- orthorhombic RbSrCuF6 (Imma): r²SCAN highest spin moment in any atom-centred sphere 1.18 μB, average spin splitting in the highest 1 eV of occupied states 0.018 eV, mean spin-splitting energy over the first 1 eV of the unoccupied bands 0.008 eV, ΔE (lowest non-altermagnetic order minus lowest altermagnetic order) 3.5 meV per magnetic atom
- orthorhombic Y2FeRhGa4 (Amm2): r²SCAN highest spin moment in any atom-centred sphere 2.75 μB